First-principles data

## LaRu2B6 in Immm
DFT (r2SCAN) results
lightness in the CIE L*a*b* color space: 77
a* coordinate in CIELAB color space: -2
CIELAB b*: 10
CIELAB chroma: 10

## Ca<sub>2</sub>AgIn<sub>8</sub> in P4/mmm, No. 123
DFT (r2SCAN) results
spectral width of the indefinite-permittivity range: 0.00 eV
⟨ε<sub>2</sub>^inter⟩ (800–2500 nm): 61